Calculated properties

HSE predicts that the (110) surface of ordered Ba0.5Sr1.5Cu (space group C2/m, No. 12) (film thickness 8.3 Å) has a computed band gap of 0.00 eV.
r²SCAN predicts that a neutral Sc vacancy (11-fold site) in Sc6WSb2 (space group P31m) (27-atom cell, from the pure elements) has a formation energy of 2.62 eV.
r²SCAN gives a Zr_{Hf} center in HfNb5C3N3 (space group P3m1, No. 156) (1/4 substitution) a lattice constant a of 3.067 Å, a cell parameter along the c axis of 16.42 Å, a mean distance between the dopant and its 6 nearest neighbours of 2.294 Å and an atomic volume change ΔΩ/Ω_0 of 0.180 %.
HSE predicts that an In_{Al} center in BaCaCuAl (space group R3m, No. 160) (1/7 substitution) has a N(E) within ~0.4 eV of E_F of 0.750 states/eV per atom.
r²SCAN gives the (11-20) surface of MgTi3O6 (space group R-3, No. 148) (film thickness 10.3 Å) a computed direct band gap of 0.429 eV.
GGA-PBEsol predicts that the (11-20) surface of MgPbSnS3 (space group P3m1) (5.9 Å film) has an E_vac − E_CBM of 4.03 eV.
vdW-DF2 predicts that RuPd8 (space group I4/mmm, No. 139) (remark: doubtful: the cells may be in different spin or electronic states, so their differences needn't come from the stated change) has a mean atomic volume of 16.9 Å3/atom.
WC predicts that the (11-20) surface of Ru2RhCoAl4 (space group R3m, No. 160) (film thickness 10.4 Å) has a N(E) within ~0.2 eV of E_F of 0.688 states/eV per atom.
LDA predicts that a Ta_{W} center (next to 6 Mo and 2 W) in W2Mo (space group C2/m, No. 12) (1/16 substitution) has a N(E) within ~0.4 eV of E_F of 0.515 states/eV per atom.
GGA-PBEsol predicts that a neutral Rh_{Mn} center in ZrMnRh2 (space group P4/mmm, No. 123) (32-site supercell) (remark: not the ground state) has an average displacement of first-nearest-neighbor atoms away from the defect site of -0.010 Å and a maximum atomic displacement in the host lattice of 0.166 Å.
WC gives TaPd (space group P4/mmm, No. 123) an elastic Debye temperature θ_D of 304.1 K.
HSE predicts that Ta5W4Pd (space group P4/mmm, No. 123) has a N(E) within ~0.2 eV of E_F of 0.564 states/eV per atom.
r²SCAN gives the (11-20) surface of Ir2Co3Ag (space group P3m1, No. 156) (film thickness 5.3 Å) a net magnetization of 1.21 μB per atom.
r²SCAN predicts that a neutral vanadium antisite on the ruthenium site in V6RuPd (space group Pm-3, No. 200) (32 atoms per supercell, pure elements as reference) has a formation energy of 1.06 eV.
GGA-PBEsol gives the (001) surface of Cu2HfS2Se (space group C2/m) (19.9 Å film) a surface energy per unit area of 0.46 J m-2.
PBEsol+SOC gives a neutral V_{Pu} center in C15 PuAl2 (24-site supercell) (remark: doubtful: the moment doesn't fit the electron count, so bands are partly filled on this k-mesh) a total spin magnetic moment of the cell of 5.278 Bohr magnetons, a largest single-site spin moment (m_max) of 4.604 Bohr magnetons and a largest single-atom μ_orb (magnitude) of 2.534 Bohr magnetons.
HSE predicts that the (11-20) surface of HgZn2S2Se (space group P3m1, No. 156) (film thickness 7.9 Å) has a computed band gap of 2.43 eV.
SevenNet-l3i5 (machine-learned potential) gives Hf2ZrRu9C3 (space group P-3m1) a B_0 of 258 GPa.
GGA-PBEsol gives V5MoRu2C2N2 (space group C2) a formation energy of -0.48 eV/atom.
LDA predicts that a neutral Se-on-Pb antisite (site 1 of 2) in MgPb4Se5 (space group C2/m) (30-atom cell, from the pure elements) (remark: doubtful: it includes the strain energy of another functional's geometry) has a formation energy of 2.21 eV.
MACE-MPA-0 (machine-learned potential) gives Ge5Si (space group P21/m, No. 11) a formation energy of 0.01 eV/atom.
LDA gives Pb substituting for In in InAl2As3 (space group Pmn21) (1 in 4) (remark: doubtful: it includes the strain energy of another functional's geometry) a substitution energy of 1.30 eV.
MGGAC predicts that the (010) surface of Y2IrNi (space group Amm2) (5.8 Å film) has a work function φ of 3.74 eV.
HSE gives an Ag_{Cu} center (next to 8 Cu) in Pd3Cu4 (space group R-3, No. 148) (1/16 substitution) (remark: doubtful) a N(E) within ~0.4 eV of E_F of 0.178 states/eV per atom.
HSE gives the (110) surface of RhCo2Ni (space group P4mm, No. 99) (film thickness 7.2 Å) (remark: doubtful: it includes the strain energy of another functional's geometry) a surface energy per unit area of 1.50 J m-2.
PET-OMat-S (machine-learned potential) gives Co2Pt2Cu3 (space group C2/m) a polycrystalline shear modulus in the Voigt-Reuss-Hill approximation of 63.19 GPa, an E_VRH of 168.9 GPa, an isotropic Poisson ratio (VRH) of 0.337, a longitudinal acoustic velocity (polycrystalline average) of 4.467 km s⁻¹, a transverse sound velocity v_t of the polycrystalline aggregate of 2.215 km s⁻¹ and an elastic Debye temperature θ_D of 315.8 K.
r²SCAN predicts that a neutral V_{I} center (site 2 of 2) in KNa2ScI6 (space group R3, No. 146) (30 atoms per supercell, pure elements as reference) has a formation energy of 2.97 eV.
r²SCAN gives a neutral V_{N} center (site 3 of 5) in Hf8CN7 (space group P2/m, No. 10) (32-site supercell) an average displacement of first-nearest-neighbor atoms away from the defect site of 0.051 Å and a maximum atomic displacement in the host lattice of 0.065 Å.
r²SCAN+SOC predicts that a neutral V_{La} center (6-fold site) in La3Rh2C2N3 (space group I4/mmm, No. 139) (50 atoms per supercell, pure elements as reference) (remark: doubtful: it includes the strain energy of another functional's geometry) has a formation energy of 3.74 eV.
BLYP gives a (10-11) film of Fe3SnGe (slab thickness of about 8 Å, indexed in the ordered cell, Fe atoms nearest the surface replaced with Ru) a work function φ of 4.05 eV.
SCAN+rVV10 gives a Si_{Ga} center (site 3 of 4) in Ga4Al3P2As5 (space group R3m, No. 160) (1/12 substitution) (remark: doubtful: it includes the strain energy of another functional's geometry) a substitution energy of 1.58 eV.
r²SCAN+rVV10 predicts that a neutral V_{Mo} center (site 3 of 3) in ordered W0.25Mo0.75S0.5Se1.5 (space group Pm, No. 6) (24-site supercell) (remark: doubtful: the cell, or its vacuum, may be too small for this result) has an average displacement of first-nearest-neighbor atoms away from the defect site of 0.043 Å and a maximum atomic displacement in the host lattice of 0.438 Å.